First-principles data

- TiBr2F in Immm: r²SCAN+U+rVV10 magnitude of e²qQ/h at the Br site 106 MHz, maximum bromine nuclear quadrupole resonance (NQR) frequency 53.7 MHz, V_zz(F) 8.37 ×10²¹ V/m², F-site field-gradient asymmetry parameter 0.03
- Hf4ZrIn in C2/m: DFT (r2SCAN) magnitude of e²qQ/h at the In site 22.1 MHz, maximum indium nuclear quadrupole resonance (NQR) frequency 3.58 MHz